Computed values

| crystal | space group | case | method | remark | formation energy [eV/atom] |
|---|---|---|---|---|---|
| orthorhombic HfCrSi | Pnma | - | r2SCAN+rVV10 | doubtful: it includes the strain energy of another functional's geometry | -0.55 |
| orthorhombic ZrNiIr | Imma | - | mBEEF | - | -0.71 |
| orthorhombic In2AlNP2 | Imm2 | - | LAK | doubtful: it includes the strain energy of another functional's geometry | -0.39 |
| rhombohedral Sn4S7O | R3 | - | r2SCAN meta-GGA | - | -0.34 |
| rhombohedral Ir3Cu2 | R-3m | - | BEEF-vdW | doubtful: it includes the strain energy of another functional's geometry | 0.10 |
| tetragonal CrBO4 | I-4 | - | DFT (PBEsol) | - | -2.00 |
| hexagonal Ti4Co3 | P6_3/m | - | DFT (PBEsol) | - | -0.29 |
| orthorhombic ZrPtGa2 | Pnma | - | DFT (PBEsol) | - | -0.81 |
| monoclinic MnNi4Si4Ge2 | C2 | - | r2SCAN meta-GGA | - | -0.17 |
| orthorhombic ZrNbTa2SiGe | Imm2 | - | DFT (PBEsol) | - | -0.57 |
| monoclinic Ga2Al5P5As2 | Cm | - | PET-OMat-S (machine-learned potential) | - | -0.53 |
| ZrPd2Ag | P4/mmm | - | DFT (PBEsol) | - | -0.53 |
| Sr6Te5Se | C2/m | - | DFT-LDA | doubtful: it includes the strain energy of another functional's geometry | -1.91 |
| tetragonal La4Bi3Te | I4/mmm | - | r2SCAN meta-GGA | - | -1.47 |
| CsGaH4 | Pnma | - | DFT (PBEsol) | doubtful: two programs disagree under PBEsol | -0.18 |
| monoclinic Sb2Te2Se3 | C2/m | - | HSE06+D3(BJ) | - | -0.02 |
| tetragonal V2MoSi2 | P4/mbm | - | DFT-LDA | doubtful: it includes the strain energy of another functional's geometry | -0.46 |
| rhombohedral YMn2Si | R3m | - | HSE06 hybrid DFT | doubtful: it includes the strain energy of another functional's geometry | 0.53 |
| orthorhombic ScNbCo2Sb2 | Pmn2_1 | - | DFT (PBEsol) | - | -0.67 |
| trigonal HfSTe | P3m1 | - | rVV10 | - | -1.21 |
| orthorhombic ordered InSe0.5S0.5 | Imm2 | 2D form, layer number N = 1 | rVV10 | - | -0.48 |
| trigonal K2SrPbGe2O7 | P3 | - | MACE-MPA-0 (machine-learned potential) | - | -1.94 |
| monoclinic TlSO2F | P2_1/m | - | SevenNet-0 (machine-learned potential) | - | -1.41 |
| cubic BaPdIn | P2_13 | - | DFT-LDA | doubtful: it includes the strain energy of another functional's geometry | -0.55 |